Cu₂MgCr₄S₈ (space group R3̄m); r2SCAN; bulk over shear modulus: 1.77; longitudinal sound speed: 6.47 km/s; transverse sound speed: 3.67 km/s; mean sound speed: 4.08 km/s; Debye temperature: 474 K; minimum lattice thermal conductivity: 1.2 W/(m K)
CaSc2Te4 (space group Imma); r2SCAN+rVV10; bulk over shear modulus: 1.52; longitudinal sound speed: 3.98 km/s; transverse sound speed: 2.36 km/s; mean sound speed: 2.61 km/s; Debye temperature: 248 K; minimum lattice thermal conductivity: 0.49 W/(m K)